Computed values

At the r²SCAN+rVV10 level, the reaction SiH3* → SiH2* + H* (further dissociation; following SiH3(NiPr2) → SiH3* + NiPr2*; the grafted Si is bonded to one N of the surface) on bare β-Si3N4(0001) (1.50 nm² cell) shows a TS bond length of the new Si-N bond of 2.46 angstrom and a saddle-point distance R(Si···H) of the bond broken in the reaction of 1.81 angstrom.